Simulation summary

1. gaseous C2F5Cl, name: chloropentafluoroethane: CCSD(T)//ωB97X-D3(BJ) (remark: not checked against measurements; spin-contaminated) VDE of the anion (substantial bond elongation) 3.10 eV